DFT results

Q: What does diffusion Monte Carlo on cohesion (with LDA's fixed nodes, against r²SCAN) give for orthorhombic Be<sub>4</sub>SiN<sub>4</sub> (space group Pmm2, No. 25)?
A: The DMC correction to E<sub>coh</sub> is -0.16 eV/atom.

Task: estimate the G0W0 from HSE06 with spin-orbit coupling result for tetragonal Ga<sub>4</sub>GeSb<sub>2</sub>Se (space group I-42m, No. 121).
Answer: E<sub>inv</sub> (G0W0, negative for inverted bands) 0.74 eV, class margin from G₀W₀ quasiparticle energies 0.74 eV and lasting inversion energy from one-shot GW 0.74 eV

Task: estimate the r²SCAN+U+rVV10 result for triclinic FeNbO<sub>2</sub>F<sub>4</sub> (space group P1, No. 1).
Answer: mean atomic volume 13.1 A^3/atom

Task: estimate the r²SCAN+U result for monoclinic BaZnFeF<sub>7</sub> (space group P2<sub>1</sub>/c, No. 14).
Answer: bulk modulus B<sub>0</sub> 65 GPa

Task: estimate the r2SCAN result for Mo4C (space group Pmn21).
Answer: mean atomic volume 13.8 A^3/atom

Task: estimate the HSE06 result for InRuO4 (space group I41md).
Answer: theoretical direct gap E<sub>g</sub>^dir 1.83 eV

Task: estimate the r2SCAN result for rhombohedral BeTa<sub>2</sub>O<sub>6</sub> (space group R32, No. 155).
Answer: E<sub>form</sub> -2.98 eV/atom

Q: What does the Wannier-Mott model (on r²SCAN's masses and permittivity) give for tetragonal LiZn<sub>2</sub>GaSe<sub>4</sub> (space group I-42m, No. 121) (remark: by the Wannier-Mott model)?
A: The theoretical electron–hole binding energy counted in the optical gap E<sub>opt</sub> is 0.05 eV.